Calculations on substitutional lead on the thallium site (site 1 of 2) in hexagonal KTl (space group P6_3/mmc) (site fraction 1/16) with vdW-DF2 (remark: doubtful) yield a net spin magnetic moment per cell of 0.008 Bohr magnetons and a largest local magnetic moment (spin contribution) of 0.000 Bohr magnetons.

Calculations on the (100) surface plane of tetragonal ordered Ga0.2Al0.8N (space group I-4) (t_film = 3.5 Å) with HSE06 yield a surface energy γ of 3.6 J m⁻².

Calculations on tetragonal Pt8Sb (space group I4/mmm) with PBEsol yield a D(E) averaged from about 0.2 eV below to about 0.2 eV above EF of 1.038 states/eV per atom, a GH of 54.89 GPa, a modulus of elasticity (Hill average) of 153.7 GPa, a c11 of 343.5 GPa, a c12 of 196.7 GPa and a c13 of 229.1 GPa.

With MACE-MPA-0 (machine-learned potential), we obtain for TiTaNi2Al3Si (space group Pmm2) (remark: doubtful: the cell and its end members may not have kept one structure) an energy relative to the composition-weighted average of TiTaNi2Al4 and TiTaNi2Si4 in their Pmm2 forms of -27.91 meV atom⁻¹.

With HSE06, we obtain for the (100) surface plane of tetragonal Pb4SnS5 (space group I4/m) (t_film = 18.6 Å) (remark: doubtful: the cells may differ in a second way, such as a distortion that only some of them made, so their differences needn't come from the stated change) a surface energy γ of 0.2 J m⁻².

Calculations on WMo2S3Te3 (space group Cm) with rVV10 yield a ΔEf of -0.5 eV atom⁻¹.

With PBEsol, we obtain for rhombohedral Cd4ZnS4Se (space group R3m) a me* of 0.11 m_0.

With r²SCAN+rVV10, we obtain for the (100) surface plane of orthorhombic Co2Ge (space group Pnma) (t_film = 9.9 Å) an electron work function of 4.6 eV.

With PET-MAD-S 1.6 (machine-learned potential), we obtain for the (11-20) surface plane of hexagonal Na6AsBi (space group P-6m2) (t_film = 5.2 Å) a surface energy γ of 0.3 J m⁻².

With HSE06, we obtain for the (11-20) surface plane of trigonal Pd2Cu7 (space group P-31m) (t_film = 4.5 Å) (remark: doubtful) a D(E) averaged from about 0.2 eV below to about 0.2 eV above EF of 0.170 states/eV per atom.

With HSE12s, we obtain for a 2D sheet of monoclinic Hf2ZrTiSe8 (space group C2/m) (number of layers: 1) an E_vac − E_CBM of 5.1 eV.

With PET-OMat-S (machine-learned potential), we obtain for substitutional strontium on the barium site in cubic Ba2ZnSn (space group Fm-3m) (site fraction 1/16) a substitution energy of 0.0 eV.